Calculated properties

crystal & space group & system & method & remark & result \\
\hline
monoclinic HfO2 & P21/c & interstitial Ta, net spin 0 μB at charge +5 and 1 μB at charge +4 & DD-r2SCAN & the same atoms are lower as another defect; an unsure charge correction & (5+/4+) CTL above the VBM 2.59 eV; (5+/4+) CTL below the CBM 3.99 eV \\
gas-phase reaction AlF3(SMe2) → AlF3 + Me2S & - & - & r2SCAN-D4//PBE0-D3(BJ) & this method missed its lab check & bond strength as the dissociation enthalpy at T = 298 K 131.9 kJ/mol \\
amorphous In-Ga-Zn oxide (In:Ga:Zn = 1:1:2) & - & O atom (bonded to 1 Ga and 2 Zn; 2.50 Å from the defect) at interstitial H (charge -1; as H on metal; nearest metals Zn at 1.7 Å, In at 2.0 Å, Zn at 2.5 Å, Ga at 3.1 Å and Zn at 3.1 Å) & DFT-r2SCAN & such values missed their lab check; a learned potential made the glass; usually not the lowest form at this charge & electric quadrupole coupling constant C_Q of the O-17 nucleus 5.10 MHz; EFG tensor asymmetry 0.31 \\
gas-phase reaction ZrF3Cl → ZrF2Cl + F & - & - & a collision-limit estimate on r2SCAN-D4//PBE0-D3(BJ) & not checked against measurements & upper limit of log10 k∞ (k∞ in s⁻¹) at 200 °C -53.7; upper limit of log10 k∞ (k∞ in s⁻¹) at 300 °C -41.3; upper limit of log10 k∞ (k∞ in s⁻¹) at 400 °C -32.6 \\
Ge(110), with one H on each top Ge atom & - & etch step (*Ge)(*GeH)2GeF + HF(g) + NH3(g) → (*Ge)(*GeH)GeF2 + *GeH2 + NH3(g) (HF breaking the Ge-Ge chain bond, with NH3 as the proton's relay), 1.36 nm² cell & transition-state theory on HSE06-D3(BJ)//r2SCAN+rVV10 with a ωB97M-V cluster correction & r2SCAN+rVV10 missed its lab check on barriers & log₁₀ of the surface reaction rate constant k (s⁻¹) from the adsorbed state at 25 °C -27.5; log₁₀ of the surface reaction rate constant k (s⁻¹) from the adsorbed state at 250 °C -10.5; log₁₀ of the surface reaction rate constant k (s⁻¹) from the adsorbed state at 600 °C -1.4 \\
reaction CH2C(CH)O* + O* → CH2C(C)O* + OH* on the Ru(10-11) surface & - & - & rev-vdW-DF2 & this method missed its lab check & activation energy E_a (reference: reactants adsorbed separately) 1.36 eV \\
otherwise H-covered Si(111) & - & band of the bend of SiH bonded to three Si (6 modes per cell) at the reacting site after the step SiH2Cl2(g) → SiHCl2* + H* (at two neighbouring top atoms (bare Si and bare Si)), 1.2 nm² cell & r2SCAN+rVV10 & not checked against measurements; this method's intensities are noisy on Si and Ge, and weak ones by twofold or more; the product may have lower forms & IR band intensity per simulation cell (electric field along the surface normal) 0.1 km/mol \\
gaseous BCl3(thf) & - & name: trichloro(tetrahydrofuran)boron & ωB97M-V without VV10//ωB97X-D3(BJ) & not checked against measurements & electronic contribution to the mean static polarizability 15.7 Å³ \\
gas-phase ion-pair formation e⁻ + SiMe3I → SiMe2I⁺ + CH3⁻ + e⁻ & - & - & r2SCAN-D4//ωB97X-D3(BJ) & not checked against measurements & 0 K thermochemical threshold energy 10.39 eV \\
amorphous In-Ga-Zn oxide (In:Ga:Zn = 5:1:6) & - & O atom (bonded to 2 In, 1 Ga and 1 Zn at 1.90 to 2.46 Å), defect-free, quenched sample 4 & LAK on r2SCAN geometries & such values missed their lab check; a learned potential made the glass & electric quadrupole coupling constant C_Q of the O-17 nucleus -2.46 MHz \\
Re & P63/mmc, No. 194 & Si impurity & PBEsol on r2SCAN geometries & the same calculation in r2SCAN missed its lab check on differences between solutes & equilibrium vacancy-mechanism diffusion activation energy Q, measured from its lowest-energy site 4.75 eV \\
Mn_Ni substitution at the Σ3 (112)[1-10] STGB in CsCl-type NiAl & - & areal solute density 4.98 atoms/nm² & r2SCAN + Landauer transport & this method missed its lab check on pure metals' clean boundaries; what a magnetic solute adds depends strongly on the functional; may not be converged & Δγ_GB (specific resistance change from the clean GB) 0.344 fΩ m²; area-normalized resistance 0.635 fΩ m²; mean electron reflectivity 40.0 %; Landauer G/A 0.6295 ×10¹⁵ S/m² \\
α-cristobalite SiO2(101) with 4.9 single silanols per nm² & - & recoil ejection of OH from the surface, OH launched as a whole along the outward normal, its O having 1 bond to surface Si and lying 0.18 Å below the outermost atom, 1.63 nm² surface cell, T = 0 K & DFT-r2SCAN & - & length of the O-Si bond anchoring it to the surface prior to recoil 1.63 angstrom; O-H bond length within the group (before the kick) 0.97 Å; initial net Bader charge of the group -0.79 e; initial Bader charge of the O recoil atom -1.48 e; mean partial charge from Bader analysis on the silicon attached to it before momentum transfer 3.23 e \\
SiH2N(CH3)2(ads) → N(CH3)2(ads) + SiH2(ads) on IrSi(011) with Si termination, axes b < a < c & - & - & RPBE//rev-vdW-DF2 & - & transition-state energy relative to the adsorbed reactant 0.50 eV \\
amorphous phase of Ga2O3 & - & reaction Ga-O + H2O → Ga-OH + H-O of one molecule with one Ga-O bond, one scissile bond of 1.89 Å selected for a low-lying transition state, with 5 O around the target Ga and 3 Ga around the leaving O, whose other bonds are at 103° and 118° to it & r2SCAN on r2SCAN+rVV10 geometries & the same calculation in r2SCAN+rVV10 missed its lab check on reaction energies; a learned potential made the glass; other bonds change too; the search is unsure in glasses with a metal & reaction energy relative to the gas-phase molecule and the pristine glass (negative = exothermic) -0.43 eV \\
O vacancy close to the o-Hf0.5Zr0.5O2(100)/a-SiO2 heterointerface & - & 1.8 Å into the amorphous SiO2 from interface 1, total charge 0, reaction: Si-Si + a free H atom → Si• + H-Si, or a bridge of H & DFT-HSE06 & one path at one site in one model; an end point may not be fully relaxed; may include a change elsewhere in the stack; the path dips below its end; not checked against measurements & energy of the final state relative to the neutral site alone and a free H atom -0.35 eV \\
rhombohedral YOF & R-3m, No. 166 & substitutional magnesium on the yttrium site (MgY) & r2SCAN with HSE06 band edges & such peaks were too low in GaN; this method missed its lab check on levels & E_em (radiative e⁻ capture, initial charge 0) 3.59 eV \\
polar orthorhombic (Pca21) HfO2 with Al on 12.5% of the cation sites and compensating vacancies on 3.12% of the O sites & - & (001) film at -2% biaxial strain, one quasi-random Hf28Al4O62 cell, single domain, axis 1 the long one and 3 along the polarization as counted from fluorite & r2SCAN+rVV10 & not checked against measurements; a more distorted form of the stress-free polar phase is lower & stiffness coefficient C11 333 GPa; stiffness coefficient C22 383 GPa; stiffness coefficient C33 385 GPa; stiffness coefficient C23 128 GPa; stiffness coefficient C13 78 GPa; stiffness coefficient C12 148 GPa \\
breaking in water of the molybdenum–oxygen bond of MoO2(OH)-OMoO2OH, a cluster mimicking MoO3, by NH2OH binding through its own oxygen & - & with 3 extra explicit water molecules and 1 M etchant, route where the new group first attaches to the metal & ωB97M-V/C-PCM//B3LYP-D4 & this method missed its lab check; rough, as its top isn't a saddle; the metal has fewer neighbors than in many solids, so may react far more easily than its film; the metal may hold too few waters; ωB97M-V's barriers on metals are below measured ones; forms with a further bridge, which can be much lower, were left out & Gibbs free energy of activation ΔG‡ at 25 °C for the greatest climb from the reactants or any previously reached minimum 54.0 kJ/mol; log₁₀(k_TST/s⁻¹) per bond (25 °C, [etchant] = 1 M) 3.3 \\
the reaction RhCp(CO)* → Rh(Cp)* + CO* on Si-terminated MnP-type RhSi(011) (axes b < a < c) & - & - & rev-vdW-DF2 & - & d_TS(Rh-C), breaking bond 2.44 angstrom; imaginary frequency of the transition state (magnitude, rigid slab) 81 cm-1; Bader charge on the adsorbate in the transition state (net) -0.29 e; ZPE correction to the forward barrier -0.01 eV \\
Cu & Fm-3m, No. 225 & pair of substitutional Al and Ru atoms on the Cu sublattice, supercell of 108 sites, pair distance 3.55 Å, ideal sites 3.57 Å apart, 4 shared host neighbours & PBEsol on rescaled r2SCAN geometries & the same calculation in r2SCAN missed its lab check on indium's pairs in Cu and Ag & binding energy (positive for attraction) 0.026 eV \\
Y/Ta co-substituted ZrO2 (monoclinic, P21/c) with cation fractions of 6.25% and 6.25%, respectively & - & 0% biaxial strain relative to the polar phase's (001) plane, lowest-energy orientation for this phase, one Zr28Y2Ta2O64 SQS cell & DFT-r2SCAN & not checked against measurements & shortest lattice parameter of the pseudocubic cell 5.080 angstrom; pseudocubic lattice parameter b_pc, with a_pc ≤ b_pc ≤ c_pc 5.290 angstrom; largest of the three pseudocubic cell lengths 5.311 angstrom \\
gaseous TiCp2Me⁺ & - & singlet, cation of: bis(cyclopentadienyl)(methyl)titanium & ωB97X-D3(BJ) & - & ZPVE 5.661 eV \\
amorphous HfO2/amorphous InGa3Zn2O8 heterostructure & - & Zn atom (bonded to 3 O at 1.88 to 2.00 Å; 3.6 Å into the amorphous InGa3Zn2O8 from the interface) in a stack & HSE06 ΔSCF & atoms' shifts narrowly missed their lab check; one small model of the interface & ΔE_B(Zn 2p) referenced to the average line position inside the a-InGa3Zn2O8 layer 0.03 eV \\
aqueous species Mn(C2H4NO2)(H2O)4⁺ & - & octahedral, sextet, ligand bound by 1 amine N and 1 carboxyl O; ligand, in any protonation state: glycinate & B3LYP-D4/C-PCM with 12 explicit outer waters & - & mean Mn–O_carboxyl distance 2.194 angstrom; average bond distance between Mn and the amine N of the ligand 2.256 angstrom; ⟨r(Mn–OH2)⟩ 2.241 angstrom; number of solute–H···OH₂ hydrogen bonds to the outer waters 9; number of hydrogen bonds accepted from outer-sphere water molecules 6 \\
Sb_Rh in RhAl(110) (Al/Rh-terminated, site depth 2.3 Å) & - & - & rev-vdW-DF2 & this method missed its lab check on pure metals; metastable, as a structure with a displaced host atom lies over 1 eV lower & reaction energy of Sb-for-Rh substitution by SbH3 gas, with 3/2 H2(g) and solid Rh as by-products 2.32 eV; seg. energy (ref. like site at depth 4.3 Å, negative favors this site) -1.22 eV \\
the gas-phase ion-pair formation e⁻ + WSF → WS⁺ + F⁻ + e⁻ & - & - & PBE0-D3(BJ)//ωB97X-D3(BJ) & not checked against measurements & 0 K thermochemical threshold energy 10.21 eV \\
wurtzite GaN & - & cadmium-vacancy pair (CdGa–VN), total magnetization (μB): 0 for q = +2, 1 for q = +1 & DFT-HSE06 & one charge is never the lowest (negative U); such values missed their lab check & full width at half maximum of the emission band at 0 K for electron capture at charge +2 0.39 eV \\
MoO2(NH)Br(ad) → MoO2(NH)(ad) + Br(ad) on β-Mo2N(001) (Mo/N-terminated) & - & - & rev-vdW-DF2 & this method missed its lab check; the program warned about an electronic state & transition-state energy relative to the adsorbed reactant 0.08 eV \\
reaction 3 Ir(EtCp)(cod)(g) + 10 SiH3Cl(g) → Ir3Si5(s) + 3 cyclo[C(CHCH3)CHCHCHCH](g) + 3 CHCCCH(g) + 5 SiCl2(g) + 6 C2H2(g) + 51/2 H2(g) & - & cod: 1,5-cyclooctadiene & rev-vdW-DF2 & this method missed its lab check, putting depositions too far uphill & ΔE_rxn (electronic) 33.00 eV; Gibbs free energy of reaction at 200 °C and 1 bar partial pressure of each gas 8.72 eV; Gibbs free energy of reaction at 300 °C and 1 bar partial pressure of each gas 4.48 eV; Gibbs free energy of reaction at 400 °C and 1 bar partial pressure of each gas 0.19 eV \\
NiSi2 & - & open [11-2] step on the (111) surface, fluorite structure, unreconstructed, terrace ending in a whole Si-Ni-Si layer, one layer high, from the vicinal (132) surface with terraces 7.6 Å wide, second lowest-energy edge termination in PBEsol at midway chemical potentials, whose least coordinated atom is Si with 5 neighbours, with 1 more Si atom per period than the crystal and its terraces would have, mean over the Si atoms with 8 neighbours within 2.80 Å & DFT-PBEsol & - & outward displacement from the bulk position normal to the vicinal surface 0.15 angstrom; average relative bond-length change Δd/d_bulk 0.6 % \\
Ti2N & P42/mnm, No. 136 & cobalt diffusion by exchange with a vacancy, substituting for Ti, as a complex with a vacant Ti site & PBEsol on r2SCAN geometries & not checked against measurements; activation energies built on it missed their lab check & 3D migration barrier 2.39 eV; E_saddle,max (solute hops) − E_min (solute–vacancy pair) 2.12 eV \\